Task: estimate the SCAN0 result for Cd₅ZnSe₄Te₂ in P3m1.
Answer: theoretical minimum direct band gap 1.659 eV

Task: estimate the LAK result for MgAg₃ intermetallic in P6₃/mmc (remark: doubtful: it includes the strain energy of another functional's geometry).
Answer: formation enthalpy 0.0 eV/atom

Q: What does MACE-MPA-0 (machine-learned potential) give for CuPt in P4/mmm?
A: The mean atomic volume is 14 Å^3/atom.

Q: What does PET-MAD-S 1.6+D3(BJ) (machine-learned potential) give for strontium aluminum sulfide (SrAl₂S₄) in I422?
A: The stiffness matrix element C44 is 28.81 GPa, the Poisson's ratio (Voigt–Reuss–Hill average) is 0.233, the aggregate compressional wave velocity V_P is 5.369 km s⁻¹, the isotropic aggregate V_S is 3.168 km s⁻¹ and the Debye temperature (elastic) is 367.1 K.

Task: estimate the HSE12s result for VNi in P21/m (+1.6% uniaxial strain along [010]).
Answer: density of electronic states g(E) within roughly 0.2 eV on either side of the Fermi level 0.859 states/eV per atom, average Fermi velocity 3.486 10⁵ m/s, strain energy E_s 2.718 meV/atom and uniaxial stress σ (positive in tension) 4.345 GPa

Task: estimate the DFT-r2SCAN result for CsInCl2 in R-3m.
Answer: mean atomic volume 37 Å^3/atom

Q: What does rSCAN give for calcium lead fluoride (CaPbF₄) in P4/mmm (remark: doubtful: it includes the strain energy of another functional's geometry)?
A: The energy of mixing ΔE_mix (reference states: CaF₂ and PbF₂, both in space group Fm3̄m) is 20.25 meV/atom.

Q: What does ωB97X give for lead cadmium selenide (Pb₆CdSe₇) in I4/mmm (-1% (110) biaxial strain) (remark: doubtful: the k-mesh, or the interpolation on it, may be too coarse)?
A: The theoretical minimum direct band gap is 7.539 eV.

Task: estimate the HISS+SOC result for Pb3SnSeTe3 in P4/mmm.
Answer: mean atomic volume 32 Å^3/atom

Task: estimate the PET-OMat-S (machine-learned potential) result for Sc2CoIn in P4/mmm (remark: without LO-TO splitting).
Answer: highest optical phonon frequency at Γ 259 1/cm

Q: What does DFT-r2SCAN give for cubic SnP?
A: The theoretical band gap E_g is 0.0 eV.

Q: What does DFT-r2SCAN give for silver chromium bismuth bromide (AgCr₂BiBr₈) in I422 (remark: not the ground state)?
A: The formation enthalpy is -0.9 eV/atom.

Task: estimate the PET-OMat-S (machine-learned potential) result for PdCoO₂ delafossite.
Answer: mean atomic volume 11 Å^3/atom

Q: What does DFT (LDA) give for ordered Sn₀.₅Ge₀.₂₅Si₀.₂₅ in P6̄m2?
A: The formation enthalpy is 0.1 eV/atom.

Q: What does DFT-r2SCAN give for cobalt tantalum oxide (CoTaO₃) in R3̄?
A: The net magnetization is 0.4 μB per atom.

Q: What does DFT-PBEsol give for cadmium zinc telluride (Cd₅ZnTe₆) in P3m1 (remark: without LO-TO splitting)?
A: The highest optical phonon frequency at Γ is 183 1/cm.

When SrO2 (tetragonal, I4/mmm) is measured, the formation enthalpy is -637 kJ/mol, or -2.2 eV/atom.
Q: What does RPA@r²SCAN give for strontium oxide (SrO₂) in Immm?
A: The formation enthalpy is -2.2 eV/atom.

Task: estimate the DFT-PBEsol result for AgZr4InC2 in P-6m2.
Answer: formation enthalpy -0.6 eV/atom

Task: estimate the DFT (LDA) result for SrCaMgAsSb in Cmc21.
Answer: theoretical minimum direct band gap 1.150 eV

As measured, LiNO2 (phase not stated) has a formation enthalpy of -372.4 kJ/mol (298 K).
Q: What does DFT-r2SCAN give for LiNO₂ in Imm2?
A: The formation enthalpy is -1.0 eV/atom.

Task: estimate the DFT-HSE06 result for ScPO₄ in P2₁/c (remark: doubtful: it includes the strain energy of another functional's geometry).
Answer: formation enthalpy -2.6 eV/atom

Q: What does r²SCAN+SOC give for niobium hydride (Nb₂H) in C2/m?
A: The density of electronic states g(E) within roughly 0.2 eV on either side of the Fermi level is 0.554 states/eV per atom and the average Fermi velocity is 5.107 10⁵ m/s.

Q: What does PET-OMat-S (machine-learned potential) give for RhCu2 in Fd-3m?
A: The mean atomic volume is 13 Å^3/atom.

Task: estimate the DFT (LDA) result for ordered Ge₀.₂₅Si₀.₇₅ in Cmcm (-2.25% (001) biaxial strain).
Answer: strain energy E_s 13.35 meV/atom and average in-plane stress (tensile positive) -4.639 GPa

Q: What does HISS give for CdRh2Sn in Fm-3m?
A: The theoretical band gap E_g is 0.0 eV.

Task: estimate the rMS-RPBEl result for SrTa2S4O2 in C2.
Answer: mean atomic volume 22 Å^3/atom

Q: What does mBEEF give for AlPOSe₃ in P1?
A: The formation enthalpy is -1.0 eV/atom.

Task: estimate the mTASK result for TiRuNiAl intermetallic in F4̄3m (at the lattice parameters of TiRuRhAl).
Answer: net magnetization 0.2 μB per atom

Q: What does PBEsol+DMFT give for Pd₄PtAg₄ intermetallic in I4/mmm (uniaxially strained by +1% along [001])?
A: The maximum long-time d-shell magnetic moment in the paramagnetic phase is 0.035 μ_B, the max. d-shell μ_inst is 0.644 μ_B and the quasiparticle mass renormalization is 1.044.

Q: What does DFT-HSE06 give for MgZn5S2Te4 in P3m1?
A: The average electron effective mass is 0.19 mₑ.

Task: estimate the MACE-MPA-0 (machine-learned potential) result for hafnium indium nitride (HfIn₃N₄) in Pm3̄m (ε_biax = +1.6% in the (110) plane, all other strains zero).
Answer: wavenumber of the lowest-lying optical phonon at the Brillouin zone centre (negative if imaginary) -84.74 1/cm

Task: estimate the DFT-r2SCAN result for NbRhPtZn intermetallic in I4̄m2.
Answer: density of electronic states g(E) within roughly 0.2 eV on either side of the Fermi level 0.375 states/eV per atom, average Fermi velocity 3.283 10⁵ m/s, isotropically averaged Drude plasma energy 2.981 eV, in-plane Drude plasma frequency 2.387 eV, c-axis Drude plasma frequency 3.906 eV and direction-averaged resistivity scaling figure of merit (ρ_0λ) 25.13 10⁻¹⁶ Ω m²